DFT results

Crystal & System & Theory & Remark & κ_lat at 300 K with boundary scattering (L = 20 nm) [W m⁻¹ K⁻¹] & κ_lat at 300 K with boundary scattering (L = 100 nm) [W m⁻¹ K⁻¹] & κ_lat at 300 K with boundary scattering (L = 1000 nm) [W m⁻¹ K⁻¹] \\
\hline
4H-SiC & Bi at the Si position, 4H, hexagonal silicon site, +1 charge state, defect density 1e20 cm⁻³, electron-phonon scattering neglected, isotropic average & HSE06 (partly with r2SCAN force constants) + T-matrix and Boltzmann transport & the same calculation in r2SCAN missed its lab check on dopants that give free carriers; the defect's scattering is probably a little low; from a small supercell, whose images affect the defect strongly & 26.4 & 56.7 & 86.6 \\